Computed values

r²SCAN gives the (010) face of orthorhombic CoGa4IrSc2 (Amm2, No. 38) (slab thickness = 6.1 Å) a surface energy of 1.7 J/m2.
PBEsol predicts that the (100) face of orthorhombic Gd2Te3 (Pnma, No. 62) (slab thickness = 17.9 Å) has a surface energy of 0.6 J/m2.
HSE06 gives the (010) face of orthorhombic Hf2N (Pnnm, No. 58) (slab thickness = 5.4 Å) (remark: doubtful: it includes the strain energy of another functional's geometry) a surface energy of 2.7 J/m2.
HSEsol predicts that the (100) face of tetragonal GaSb (I-4m2, No. 119) (slab thickness = 10.9 Å) (remark: doubtful: it includes the strain energy of another functional's geometry) has a surface energy of 0.5 J/m2.
r²SCAN gives the (100) face of orthorhombic I3K2Na (Immm, No. 71) (slab thickness = 9.5 Å) a surface energy of 0.2 J/m2.
PBEsol predicts that the (100) face of orthorhombic CdS3Zn2 (Imm2, No. 44) (slab thickness = 9.7 Å) has a surface energy of 0.5 J/m2.
PBEsol predicts that the (10-10) surface of ErNiAl (P-62m) (6.0 Å film) has a surface energy of 1.5 J/m2.
r2SCAN+D3(BJ) predicts that the (100) face of tetragonal Al3IrLa (I4mm, No. 107) (slab thickness = 10.7 Å) has a surface energy of 1.7 J/m2.
EAM (force field) gives the (110) face of tetragonal Cu2FePt (P4mm, No. 99) (slab thickness = 7.6 Å) a surface energy of 2.1 J/m2.
r2SCAN+SOC gives the (100) surface of LaAu2Zn2 (I4/mmm) (4.1 Å film) (remark: doubtful: it includes the strain energy of another functional's geometry) a surface energy of 1.1 J/m2.
r²SCAN gives the (001) face of orthorhombic Ag2Pd (Pnma, No. 62) (slab thickness = 13.6 Å) a surface energy of 1.2 J/m2.
PBEsol gives the (100) face of tetragonal Ag2BaGaSn (P4/nmm, No. 129) (slab thickness = 7.1 Å) a surface energy of 0.8 J/m2.
r²SCAN gives the (111) face of L12 Rh3Ta (slab thickness = 4.4 Å) a surface energy of 2.5 J/m2.
SOGGA gives the (100) face of monoclinic CoGe2 (C2/m, No. 12) (slab thickness = 3.6 Å) (remark: doubtful: it includes the strain energy of another functional's geometry) a surface energy of 1.4 J/m2.
LDA gives the (001) face of tetragonal AsCr2 (P4/nmm, No. 129) (slab thickness = 12.4 Å) (remark: doubtful: it includes the strain energy of another functional's geometry) a surface energy of 1.3 J/m2.
PET-OMat-S (machine-learned potential) gives the (101) face of tetragonal Al4Co5Ga (P4/mmm, No. 123) (slab thickness = 11.1 Å) a surface energy of 2.5 J/m2.
TM predicts that the (11-20) face of rhombohedral As2Ga5N2Sb (R3m, No. 160) (slab thickness = 3.7 Å) (remark: doubtful: it includes the strain energy of another functional's geometry) has a surface energy of 0.2 J/m2.
HSE06 predicts that the (11-20) face of rhombohedral In5SSe2Te2 (R3m, No. 160) (slab thickness = 6.2 Å) (remark: doubtful: it includes the strain energy of another functional's geometry) has a surface energy of 0.2 J/m2.
PET-MAD-S 1.6 (machine-learned potential) predicts that the (0001) surface of Mg2Ga (P63/mmc) (14.4 Å film) has a surface energy of 0.6 J/m2.
HSE12s gives the (10-11) face of rhombohedral Mo3N2 (R-3m, No. 166) (slab thickness = 4.9 Å) (remark: doubtful: it includes the strain energy of another functional's geometry) a surface energy of 2.7 J/m2.
BEEF-vdW predicts that the (001) face of orthorhombic NbPRu (Pnma, No. 62) (slab thickness = 14.3 Å) (remark: doubtful: it includes the strain energy of another functional's geometry) has a surface energy of 2.7 J/m2.
optB88-vdW gives the (100) surface of Ta8V (I4/mmm) (9.7 Å film) (remark: doubtful: it includes the strain energy of another functional's geometry) a surface energy of 2.6 J/m2.
PET-MAD-S 1.6 (machine-learned potential) predicts that the (110) face of monoclinic Mg2Nb2O7 (C2/m, No. 12) (slab thickness = 5.2 Å) has a surface energy of 0.9 J/m2.
PBEsol gives the (110) face of tetragonal Nb5Ta3 (P4/mmm, No. 123) (slab thickness = 9.3 Å) a surface energy of 2.4 J/m2.
vdW-DF-C09 gives the (010) face of η-AuSn4 (Ccce, No. 68) (slab thickness = 5.9 Å) (remark: doubtful: it includes the strain energy of another functional's geometry) a surface energy of 0.7 J/m2.
r²SCAN gives the (110) face of tetragonal Au2HfZr3 (P4mm, No. 99) (slab thickness = 4.6 Å) a surface energy of 1.8 J/m2.
HISS+SOC gives the (100) face of layered perovskite O4RuSr2 (I4/mmm, No. 139) (slab thickness = 9.6 Å) (remark: doubtful: it includes the strain energy of another functional's geometry) a surface energy of 1.2 J/m2.
r²SCAN predicts that the (100) face of tetragonal CdTe5Zn4 (I-4, No. 82) (slab thickness = 9.7 Å) has a surface energy of 0.6 J/m2.
PET-OMAD-S (machine-learned potential) predicts that the (010) face of orthorhombic MoTa3W2 (Cmmm, No. 65) (slab thickness = 6.8 Å) has a surface energy of 3.0 J/m2.
PET-MAD-S 1.6+D3(BJ) (machine-learned potential) predicts that the (010) surface of Rb2LiAs (Cmcm) (20.5 Å film) has a surface energy of 0.6 J/m2.
SOGGA gives the (010) face of orthorhombic Co3Fe2Mn (Cmmm, No. 65) (slab thickness = 8.0 Å) (remark: doubtful: it includes the strain energy of another functional's geometry) a surface energy of 2.8 J/m2.
HISS predicts that the (11-20) surface of HgIn4As4Se (R3m) (8.6 Å film) (remark: doubtful: it includes the strain energy of another functional's geometry) has a surface energy of 0.5 J/m2.